DFT results

## diamond-cubic germanium (Fd-3m), P_Ge defect, experimental lattice constants, q = +1
r²SCAN results
average Bader charge of 4 Ge atoms 2.4 Å from the defect center: 0.16 e
average Bader charge of 11 Ge atoms 4.0 Å from the defect center: 0.00 e